compound & system & theory & remark & result \\
\hline
gas-phase ligand exchange Ti(CH3)2Cp2 + AlH3 → TiH(CH3)2Cp + AlH2Cp & - & PW6B95-D3(BJ)//ωB97X-D3(BJ) & not checked against measurements & singlet TS enthalpy at 298 K with respect to the isolated reactants (step 2 of 2) 10.0 kJ mol⁻¹ \\
gas-phase exchange reaction Hf(N(CH3)2)4 + BCl3 → Hf(N(CH3)2)3Cl + BCl2N(CH3)2 & - & r²SCAN-D4//ωB97X-D3(BJ) & not checked against measurements & singlet TS enthalpy at 298 K with respect to the isolated reactants (step 2 of 2) -147.3 kJ mol⁻¹ \\
gas-phase silylation Ir(Me-amd)(CO)2 + Si2H6 → Ir(SiH3)(CO)2 + SiH3N(C(CH3)(NCH3))(CH3) & Me-amd: N,N'-dimethylacetamidinate & r²SCAN-D4//ωB97X-D3(BJ) & not checked against measurements & singlet TS enthalpy at 298 K with respect to the isolated reactants (step 2 of 2) 4.3 kJ mol⁻¹ \\
gas-phase ligand exchange Ni(CH2CHCH2)Cp + Al(C2H5)3 → Ni(C2H5)Cp + Al(CH2CHCH2)(C2H5)2 & - & ωB97M-V//ωB97X-D3(BJ) & not checked against measurements; spin-contaminated & singlet TS enthalpy at 298 K with respect to the isolated reactants (step 1 of 2) 28.3 kJ mol⁻¹ \\
gas-phase ligand exchange Sc(Me-amd)Cp2 + SiH3N(CH3)2 → Sc(N(CH3)2)Cp2 + SiH3N(C(CH3)(NCH3))(CH3) & Me-amd: N,N'-dimethylacetamidinate & PW6B95-D3(BJ)//ωB97X-D3(BJ) & not checked against measurements & singlet TS enthalpy at 298 K with respect to the isolated reactants (step 2 of 2) 50.0 kJ mol⁻¹ \\
Pt(CH2CHCH2)2 + SiCl(CH3)3 → Pt(CH2CHCH2)Cl + Si(CH2CHCH2)(CH3)3 (gas-phase ligand exchange) & - & r²SCAN-D4//ωB97X-D3(BJ) & not checked against measurements; part of the path wasn't followed, so the barrier may be higher & singlet TS enthalpy at 298 K with respect to the isolated reactants (step 2 of 2) 118.2 kJ mol⁻¹ \\
the gas-phase ligand exchange Rh(acac)(cod) + BCl3 → Rh(cod)Cl + BCl2OC(CH3)(CHC(CH3)(O)) & acac: acetylacetonate, cod: 1,5-cyclooctadiene & r²SCAN-D4//ωB97X-D3(BJ) & not checked against measurements & singlet TS enthalpy at 298 K with respect to the isolated reactants (step 2 of 2) -30.9 kJ mol⁻¹ \\
the gas-phase ligand exchange HfCl4 + BBr3 → HfBrCl3 + BBr2Cl & - & PBE0-D3(BJ)//ωB97X-D3(BJ) & not checked against measurements & singlet TS enthalpy at 298 K with respect to the isolated reactants (step 2 of 2) -7.1 kJ mol⁻¹ \\
the gas-phase ligand exchange SiH(OCH3)3 + SiH4 → SiH2(OCH3)2 + SiH3OCH3 & - & ωB97M-V//ωB97X-D3(BJ) & not checked against measurements; part of the path wasn't followed, so the barrier may be higher & enthalpy change from the separated reactants to the singlet activated complex at 298 K 103.0 kJ mol⁻¹ \\
homogeneous gas-phase protolytic reaction between Ta(NH2)I4 and NH3 producing Ta(NH2)2I3 and HI & - & ωB97M-V//ωB97X-D3(BJ) & this method missed its lab check on activation energies & singlet TS enthalpy at 298 K with respect to the isolated reactants (step 2 of 2) 17.8 kJ mol⁻¹ \\
gas-phase silyl group transfer between IrCl(CO)3 and SiH2Cl2 producing Ir(SiHCl2)(CO)3 and HCl & - & r²SCAN-D4//ωB97X-D3(BJ) & not checked against measurements & singlet TS enthalpy at 298 K with respect to the isolated reactants (step 2 of 2) 31.1 kJ mol⁻¹ \\
gas-phase reaction Hf(CH3O)3Cp + SiH(OSiH3)3 → HfH(CH3O)2Cp + Si(OCH3)(OSiH3)3 & second reactant: a molecular model of a hydride; surface modeled: silica & PW6B95-D3(BJ)//ωB97X-D3(BJ) & not checked against measurements; DFT didn't confirm the whole path & singlet TS enthalpy at 298 K with respect to the isolated reactants (step 1 of 2) -11.4 kJ mol⁻¹ \\
gas-phase oxidative addition Rh(EtCp)(CO) + CH4 → RhH(EtCp)(CH3)(CO) & - & ωB97M-V//ωB97X-D3(BJ) & this method missed its lab check on activation energies & singlet TS enthalpy at 298 K with respect to the isolated reactants (step 2 of 2) -22.1 kJ mol⁻¹ \\
gas-phase addition reaction of MoOCl3 with BCl3 giving Mo(BCl2O)Cl4 & - & PW6B95-D3(BJ)//ωB97X-D3(BJ) & not checked against measurements & transition-state enthalpy at 298 K relative to the separated reactants, doublet path, step 2 of 2 -22.1 kJ mol⁻¹ \\
gas-phase conversion of Mo(N(CH3)2)4 to Mo(N(CH3)2)3(SiHCl2) by SiH2Cl2 with elimination of HN(CH3)2 & - & r²SCAN-D4//ωB97X-D3(BJ) & not checked against measurements; part of the path wasn't followed, so the barrier may be higher & singlet TS enthalpy at 298 K with respect to the isolated reactants (step 1 of 2) 67.8 kJ mol⁻¹ \\
gas-phase Si2H6 activation by MoI4 through oxidative addition to yield Mo(SiH3)2I4 & - & ωB97M-V//ωB97X-D3(BJ) (ωB97X-V for some structures) & this method missed its lab check on activation energies; DFT didn't confirm the whole path; spin-contaminated & singlet TS enthalpy at 298 K with respect to the isolated reactants (step 1 of 2) 24.1 kJ mol⁻¹ \\
gas-phase oxidative addition TaHCp2 + N2H4 → TaH(NH2)2Cp2 & - & PW6B95-D3(BJ)//ωB97X-D3(BJ) & the same calculation in ωB97M-V missed its lab check on activation energies; strong spin-orbit coupling is left out & H(TS) − H(separated reactants) at 298 K for triplet step 2 of 2 146.2 kJ mol⁻¹ \\
gas-phase ligand-exchange reaction Cu(acac)2 + SiCl4 → Cu(acac)Cl + SiCl3OC(CH3)(CHC(CH3)(O)) & acac: acetylacetonate & PBE0-D3(BJ)//ωB97X-D3(BJ) & not checked against measurements & transition-state enthalpy at 298 K relative to the separated reactants, doublet path, step 2 of 2 29.3 kJ mol⁻¹ \\
gas-phase reaction Ru(EtCp)(dmpd) + SiH(NH2)3 → RuH(EtCp) + Si(NH2)3(CH(C(CH2)(CH3))2) & second reactant: a molecular model of a hydride on nitride; surface modeled: silicon nitride; dmpd: 2,4-dimethylpentadienyl & PBE0-D3(BJ)//ωB97X-D3(BJ) & not checked against measurements; DFT didn't confirm the whole path; the saddle lies below the separated products; part of the path wasn't followed, so the barrier may be higher & enthalpy change from the separated reactants to the singlet activated complex at 298 K 120.2 kJ mol⁻¹ \\
gas-phase oxidative addition Ru(acac)2(CO) + N2H4 → Ru(acac)2(NH2)2(CO) & acac: acetylacetonate & ωB97M-V//ωB97X-D3(BJ) & this method missed its lab check on activation energies; spin-contaminated & singlet TS enthalpy at 298 K with respect to the isolated reactants (step 1 of 2) 7.5 kJ mol⁻¹ \\
gas-phase reaction Ru(C2H5)Cp(CO)2 + SiF(OH)(OSiH3)2 → Ru(OSiF(OSiH3)2)Cp(CO)2 + C2H6 & second reactant: a molecular model of a silanol beside a fluoride; surface modeled: silica & PW6B95-D3(BJ)//ωB97X-D3(BJ) & not checked against measurements; one step's saddle wasn't found in DFT & singlet TS enthalpy at 298 K with respect to the isolated reactants (step 1 of 2) 112.8 kJ mol⁻¹ \\
the gas-phase ligand exchange Sc(Me-amd)Cp2 + BH3 → ScHCp2 + BH2N(C(CH3)(NCH3))(CH3) & Me-amd: N,N'-dimethylacetamidinate & r²SCAN-D4//ωB97X-D3(BJ) & not checked against measurements & singlet TS enthalpy at 298 K with respect to the isolated reactants (step 2 of 2) 44.2 kJ mol⁻¹ \\
the gas-phase insertion MoHCp(CO)3 + SiF2 → Mo(SiHF2)Cp(CO)3 & - & PBE0-D3(BJ)//ωB97X-D3(BJ) & the same calculation in ωB97M-V missed its lab check on activation energies; part of the path wasn't followed, so the barrier may be higher & enthalpy change from the separated reactants to the singlet activated complex at 298 K 78.6 kJ mol⁻¹ \\
gas-phase reaction Al(CH3CH(CH3)O)(CH3)2 + Si(OH)3(Si(OH)3) → Al(CH3CH(CH3)O)(Si(OH)3)(CH3) + Si(OH)3(CH3) & second reactant: a molecular model of an oxygen vacancy, which is an Si-Si bond; surface modeled: silica & PBE0-D3(BJ)//ωB97X-D3(BJ) & not checked against measurements; another of the model's groups binds in the highest saddle, which may lie too low; a lower saddle may exist & singlet TS enthalpy at 298 K with respect to the isolated reactants (step 1 of 2) -0.5 kJ mol⁻¹ \\
the gas-phase ligand exchange Cu(dmap)2 + AlH(CH3)2 → CuH(dmap) + Al(dmap)(CH3)2 & dmap: 1-dimethylamino-2-propoxide & PW6B95-D3(BJ)//ωB97X-D3(BJ) & not checked against measurements & transition-state enthalpy at 298 K relative to the separated reactants, doublet path, step 2 of 2 -113.4 kJ mol⁻¹ \\
gas-phase oxygen atom transfer reaction RhH(PF3)3 + N2O → RhH(O)(PF3)3 + N2 & - & r²SCAN-D4//ωB97X-D3(BJ) & the same calculation in ωB97M-V missed its lab check on activation energies; a far lower saddle may exist & H(TS) − H(separated reactants) at 298 K for triplet step 1 of 2 167.9 kJ mol⁻¹ \\
Ru(CH3)2Cl2 + Al(CH3)3 → Ru(CH3)3Cl + Al(CH3)2Cl (gas-phase ligand exchange) & - & PBE0-D3(BJ)//ωB97X-D3(BJ) & not checked against measurements & H(TS) − H(separated reactants) at 298 K for triplet step 2 of 2 -86.6 kJ mol⁻¹ \\
the gas-phase ligand exchange BBr3 + Al(CH3)2Cl → BBr2Cl + Al(CH3)2Br & - & CCSD(T)//ωB97X-D3(BJ) & not checked against measurements; its basis overbinds saddles with such heavy atoms, so the barrier is probably too low & singlet TS enthalpy at 298 K with respect to the isolated reactants (step 2 of 2) -24.6 kJ mol⁻¹ \\
gas-phase ligand exchange Rh(C2H4)2(acac) + GeH4 → RhH(C2H4)2 + GeH3OC(CH3)(CHC(CH3)(O)) & acac: acetylacetonate & r²SCAN-D4//ωB97X-D3(BJ) & not checked against measurements; a far lower saddle may exist & singlet TS enthalpy at 298 K with respect to the isolated reactants (step 1 of 2) 24.3 kJ mol⁻¹ \\
oxidative addition (OA) reaction between gaseous Ru(dmbd)(CO)2 and PH3 that produces gaseous RuH(dmbd)(PH2)(CO)2 & dmbd: 2,3-dimethylbutadiene & PBE0-D3(BJ)//ωB97X-D3(BJ) & the same calculation in ωB97M-V missed its lab check on activation energies; a lower saddle may exist & singlet TS enthalpy at 298 K with respect to the isolated reactants (step 2 of 2) -48.8 kJ mol⁻¹ \\
the gas-phase protolysis Ru(C2H5)Cp(CO)2 + H2O2 → Ru(OOH)Cp(CO)2 + C2H6 & - & PBE0-D3(BJ)//ωB97X-D3(BJ) & the same calculation in ωB97M-V missed its lab check on activation energies & singlet TS enthalpy at 298 K with respect to the isolated reactants (step 2 of 2) 59.9 kJ mol⁻¹ \\
gas-phase conversion of Ta(N(CH3)2)5 to Ta(N(CH3)2)4(SiHCl2) by SiH2Cl2 with elimination of HN(CH3)2 & - & PW6B95-D3(BJ)//ωB97X-D3(BJ) & not checked against measurements & singlet TS enthalpy at 298 K with respect to the isolated reactants (step 1 of 2) 65.9 kJ mol⁻¹ \\